rearranged form of amorphous SiO2 with F, one impact of a neutral 25 eV Ar atom, incident along the normal, aimed at a point 0.1 Å from the middle of the widest gap between the top atoms, on a line that passes 1.84 Å from F 0.5 Å below the top and 1.56 Å from O 1.2 Å below the top, slab at 0 K, at the moment of the greatest force on the projectile
functional: PBEsol on r2SCAN geometries
remark: not checked against measurements; one trajectory, not a mean; a learned potential made the glass
P.E. w.r.t. the resting slab and a non-interacting projectile: 11.79 eV

bare Ru(0001) surface, one impact of a neutral 25 eV Cl atom, normal impact on a slab at 0 K, aimed 0.1 Å away from the topmost Ru, with a top Ru atom 0.10 Å off the incident axis and another Ru, 2.0 Å deep, 1.48 Å off it, taken when the force acting on the projectile is strongest
functional: PBEsol on r2SCAN geometries
remark: not checked against measurements; one trajectory, not a mean
P.E. w.r.t. the resting slab and a non-interacting projectile: 17.69 eV

structurally rearranged amorphous Si<sub>3</sub>N<sub>4</sub> surface bearing NH<sub>2</sub> and NH groups, one impact of a neutral 25 eV Ar atom, incident along the normal, aimed at a point 0.1 Å from the middle of the widest gap between the top atoms, on a line that passes 1.87 Å from H 2.1 Å below the top and 0.54 Å from N 3.1 Å below the top, slab at 0 K, at the moment of the greatest force on the projectile
functional: DFT (r2SCAN)
remark: not checked against measurements; one trajectory, not a mean; a learned potential made the glass
P.E. w.r.t. the resting slab and a non-interacting projectile: 9.30 eV

bare Pt(111) surface, one impact of a neutral 6.8 eV Xe atom, snapshot at maximum force on the projectile, 30° off normal, 0 K slab, initial line of flight 1.38 and 1.86 Å from two outermost-layer Pt atoms
functional: r2SCAN+rVV10 on r2SCAN geometries
remark: not checked against measurements; one trajectory, not a mean
P.E. w.r.t. the resting slab and a non-interacting projectile: 2.83 eV

bare W(110), one impact of a neutral 35 eV Ar atom, incident along the normal, aimed at a point 0.1 Å from the highest W atom, on a line that passes 0.10 Å from W at the top and 1.48 Å from W 2.1 Å below the top, slab at 0 K, at the moment of the greatest force on the projectile
functional: RPBE on r2SCAN geometries
remark: not checked against measurements; one trajectory, not a mean
P.E. w.r.t. the resting slab and a non-interacting projectile: 30.18 eV

fluorinated (-111)-oriented surface of monoclinic-phase HfO<sub>2</sub> with fluorine at 18.3 atoms per square nanometre, one impact of a neutral 25 eV Ar atom, incident along the normal, aimed at a point 0.1 Å from the middle of the widest gap between the top atoms, on a line that passes 1.73 Å from F 1.0 Å above the top and 1.85 Å from F 0.3 Å above the top, slab at 0 K, at the moment of the greatest force on the projectile
functional: RPBE on r2SCAN geometries
remark: not checked against measurements; one trajectory, not a mean
P.E. w.r.t. the resting slab and a non-interacting projectile: 18.93 eV

bare Cu(111), one impact of a neutral 35 eV Ar atom, incident along the normal, on a line that passes 0.71 Å from Cu at the top and 1.90 Å from Cu at the top, slab at 0 K, at the moment of the greatest force on the projectile
functional: DFT (r2SCAN)
remark: not checked against measurements; one trajectory, not a mean
P.E. w.r.t. the resting slab and a non-interacting projectile: 18.34 eV

Si(100)-2×1 fully covered by Cl-Si-Si-Cl dimers, one impact of a neutral 25 eV Ar atom, incident along the normal, on a line that passes 1.91 Å from Si 1.2 Å below the top and 0.14 Å from Si 2.5 Å below the top, slab at 0 K, at the moment of the greatest force on the projectile
functional: PBEsol on r2SCAN geometries
remark: not checked against measurements; one trajectory, not a mean
P.E. w.r.t. the resting slab and a non-interacting projectile: 13.03 eV

MoS<sub>2</sub> (monolayer), one impact of a neutral 25 eV Ar atom, incident along the normal, aimed at a point 0.1 Å from the highest Mo atom, on a line that passes 1.77 Å from S at the top and 1.80 Å from S at the top, slab at 0 K, at the moment of the greatest force on the projectile
functional: r2SCAN+rVV10 on r2SCAN geometries
remark: not checked against measurements; one trajectory, not a mean
P.E. w.r.t. the resting slab and a non-interacting projectile: 17.33 eV

graphite (0001), one impact of a neutral 48 eV Ar atom, incident along the normal, aimed at a point 0.1 Å from the highest C atom, on a line that passes 0.10 Å from C at the top and 1.36 Å from C at the top, slab at 0 K, at the moment of the greatest force on the projectile
functional: r2SCAN+rVV10 on r2SCAN geometries
remark: not checked against measurements; one trajectory, not a mean
P.E. w.r.t. the resting slab and a non-interacting projectile: 21.79 eV